When the gas-phase reaction WOF4(PH3) → WOF4 + PH3 is calculated with ωB97M-V//PBE0-D3(BJ) (remark: this method missed its lab check), the free energy change ΔG for the reaction at 298 K, 1 bar is 3 kJ mol⁻¹, the free energy change ΔG for the reaction at 500 K, 1 bar is -25 kJ mol⁻¹ and the free energy change ΔG for the reaction at 700 K, 1 bar is -52 kJ mol⁻¹.